bare Cu(111), ordered monolayer of the carboxylic acid C11H5F17O2 (R-COOH → RCOO* + ½ H2, R = 1H,1H,2H,2H-perfluorodecyl), 3.04 molecules per nm², 1 per cell by rev-vdW-DF2 (remark: this kind of calculation missed its lab check) -> monolayer thickness (from the uncoated surface's top atom to the molecules', not counting H) 13.9 Å
BN in F-43m, Ge on B's site, charge +1, no free-carrier scattering, 1e20 defects/cm³ by HSE06 (partly with r2SCAN force constants) + T-matrix and Boltzmann transport (remark: the same calculation in r2SCAN missed its lab check on dopants that give free carriers; the defect's scattering is probably a little low; from a small supercell, whose images affect the defect strongly) -> lattice thermal conductivity at 200 K 553 W/(m K), lattice thermal conductivity at 400 K 332 W/(m K), lattice thermal conductivity at 600 K 284 W/(m K)
aqueous conversion of [Zn(C4H4O4)(H2O)5] (octahedral, singlet, ligand bound by 1 carboxyl O) to [Zn(C4H4O4)(H2O)4] (octahedral, singlet, ligand bound by 2 carboxyl O), balanced by liquid water; ligand, in any protonation state: succinate by PBE0-D3(BJ)/SMD//B3LYP-D4 with no outer waters (remark: not checked against measurements) -> standard Gibbs energy change at 25 °C 1.1 kJ/mol
bare amorphous Al2O3, reaction AlCl3(CO)* + 3 H* (on O) → Al vacancy holding 3 H + AlCl3(CO)(g) at a top Al atom (originally bonded to 3 O), 1.11 nm² cell by HSE06-D3(BJ)//r2SCAN+rVV10 (remark: not checked against measurements; a state may be metastable; one patch of a glass that a learned potential made) -> desorption energy of the etch product 2.61 eV
a-InGaZnO<sub>4</sub> at a low density of 5.24 g/cm³, H atom (neighbours Zn at 1.74 Å (which has 3 O), In at 1.94 Å (3 O); nearest O at 3.05 and 3.08 Å) at an O vacancy holding one H (charge 0; as H on metal; the missing O was bonded to 2 In and 2 Zn; nearest metals In at 1.8 Å, In at 2.2 Å, Zn at 2.3 Å, Zn at 2.5 Å and Ga at 4.0 Å) by LAK on r2SCAN geometries (remark: a learned potential made the glass; this form is never the stable one in HSE06) -> net s spin on the atom (in its PAW sphere) 0.037 electrons
orthorhombic HfO2(100) on amorphous SiO2, Si atom (bonded to 4 O at 1.56 to 1.67 Å; 4.1 Å from the defect's centre; 0.4 Å into the amorphous SiO2 from the interface) at interstitial O (charge 0; 1.3 Å into the amorphous SiO2 from the interface) in a stack by r2SCAN ΔSCF on HSE06 geometries (remark: atoms' shifts narrowly missed their lab check; one small model of the interface; the frozen core made Si's shifts 12% too large in test molecules) -> core-level Si 2p binding-energy shift (relative to the mean line inside the amorphous SiO2 without the defect) -0.12 eV
bond scission in C<sub>2</sub>H<sub>5</sub>* to give CH<sub>3</sub>* and CH<sub>2</sub>* on ZrSi<sub>2</sub>(021) with Si termination (axis convention c < a < b) by harmonic transition-state theory on r2SCAN+rVV10//rev-vdW-DF2 (remark: the same calculation in rev-vdW-DF2 missed its lab check on barriers) -> log10 of the forward rate constant in s⁻¹ (200 °C) -11.8, log10 of the forward rate constant in s⁻¹ (300 °C) -7.4, log10 of the forward rate constant in s⁻¹ (400 °C) -4.3, log10 of the backward rate constant in s⁻¹ (300 °C, per site at unit coverages) -10.4
isolated system of one neutral xenon atom and one neutral lutetium atom, state: lowest found, energy reference: free atoms by scalar-relativistic ωB97M-V (remark: not checked against measurements) -> interaction energy (0.9 Å apart) 465.2 eV, interaction energy (1 Å apart) 302.7 eV, interaction energy (1.1 Å apart) 202.4 eV, interaction energy (1.2 Å apart) 137.3 eV, interaction energy (1.3 Å apart) 95.39 eV, interaction energy (1.4 Å apart) 66.97 eV
a-SiO<sub>2</sub> (4.1 OH/nm²), inhibitor layer of butanoic acid (bound by nPrCOOH + OH* → C4H7O2* + H2O), A = 1.45 nm² per cell by HSE06-D3(BJ)//r2SCAN+rVV10 (remark: r2SCAN+rVV10 missed its lab check on layers' densities and losses; one patch of a glass that a learned potential made; the slab has a lower form) -> saturation coverage (until sites run out or further molecules gain over 0.7 eV less than the first) 3.4 molecules per nm²
bare (100) face of MgO, surface Mg atom (bonded to 5 O, and to O of the adsorbate; 0.1 Å above the adsorbate-free surface's top heavy atom; one of 2 alike) beside intact adsorbed CO2, 0.71 nm⁻² coverage by r2SCAN+rVV10 -> shortest bond length Mg-O 2.02 Å, longest bond length Mg-O 2.23 Å, bond length Mg-O (to the adsorbate) 2.14 Å
wurtzite AlN, Ni-for-Al substitution, spin state with total moment 3 μB for defect charge 0 and 2 μB for defect charge -1 by DD-r2SCAN (remark: such barriers missed their lab check, and real ones can be far lower) -> Marcus capture barrier (hole capture at charge -1) 1.09 eV
h-BN-like Al<sub>0.67</sub>Sc<sub>0.33</sub>N with 16.7% La substitution on the cation sublattice, layers constrained to be planar, epitaxial constraint: wurtzite-phase (0001), biaxial strain +2%, single quasirandom configuration, Al<sub>24</sub>Sc<sub>16</sub>La<sub>8</sub>N<sub>48</sub> by r2SCAN+rVV10 -> mean Bader charge of Al 2.48 e, mean Bader charge of Sc 1.87 e, mean Bader charge of La 1.78 e, mean Bader charge of N -2.16 e